formula & symmetry & system & functional & ⟨ε⊥⟩ [%] \\
\hline
MnCoGa2 & I4/mmm & -0.75% uniaxial strain along [001] & PBEsol & 0.286 \\
WMoSTe3 & P3m1 & -1.2% uniaxial strain along [1-100] & rVV10 & 0.198 \\
Mo3WSe2Te6 & P3m1 & +3% uniaxial strain along [1-100] & rev-vdW-DF2 & -0.592 \\
Tl2As2SnS6 & P-3 & +0.5% uniaxial strain along [0001] & PBE & -0.050 \\